First-principles data

formula & symmetry & functional & wavenumber of the lowest infrared-active vibration [1/cm] \\
\hline
Gd3InO6 & R-3 & derived from displacements and Berry phases for the dielectric response (r²SCAN+rVV10) & 188 \\
LuO₄W & P2/c & derived from displacements and Berry phases for the dielectric response (r²SCAN+U+rVV10) & 133 \\
γ-FeLiO₂ & - & derived from displacements and Berry phases for the dielectric response (r²SCAN+U) & 146 \\
MnO₈Pd₂Zn₂ & C2/m & derived from displacements and Berry phases for the dielectric response (r²SCAN) & 144 \\